tetragonal Ti2NbPd (P4/mmm, No. 123) / r2SCAN meta-GGA / DOS within ~0.2 eV of EF 0.837 states/eV per atom / average vF 3.774 10⁵ m/s
SrCuZnGe2, (100) slab, about 9 Å thick (on the ordered crystal's own axes), with Ag for the outermost Zn / r2SCAN meta-GGA / DOS within ~0.2 eV of EF 0.526 states/eV per atom
SrAgZnSi2 (I-4m2) / DFT (PBEsol) / lowest zone-centre optic mode frequency (negative when imaginary) 82.70 cm-1
Na2LiRhH6 (Fm-3m), (110) surface, 10.2 Å film / MS-B86bl (remark: doubtful: the run may have ended in a false, metastable or unconverged electronic or spin state) / E_vac − E_CBM 2.49 eV